B-Ta2O5 (space group C2/c) | TPSS (remark: doubtful: it includes the strain energy of another functional's geometry) | E_f -2.81 eV per atom; vs experiment: Ta2O5 (phase not stated): formation enthalpy -2048 kJ/mol (298 K)